Q: What does HSE06-D3(BJ)//r²SCAN+rVV10 give for the etch step (*Cl)(*O)(*OH)2AlCl2 → the surface without it + AlCl3(g) (AlCl3 leaving; once the site has reacted with 3 HCl) on adsorbate-free amorphous Al$_2$O$_3$ (at the Al that starts bonded to O at 1.87, O at 1.94, O at 1.99, Cl at 2.25, Cl at 2.35 and Cl at 2.43 Å, whose 1.94 Å bond breaks, whose 1.87 Å bond breaks, whose 1.99 Å bond breaks, 1.11 nm² cell) (remark: one patch of a glass that a learned potential made)?
A: The computed gap of the thin slab with its surface states (before the step) is 4.69 eV, the highest occupied level of the slab (before the step, relative to vacuum) is -8.31 eV, the lowest unoccupied level of the slab (before the step, relative to vacuum) is -3.62 eV, the computed gap of the thin slab with its surface states (after the step, with any gaseous product gone) is 5.29 eV, the highest occupied level of the slab (after the step, with any gaseous product gone, relative to vacuum) is -7.61 eV and the lowest unoccupied level of the slab (after the step, with any gaseous product gone, relative to vacuum) is -2.32 eV.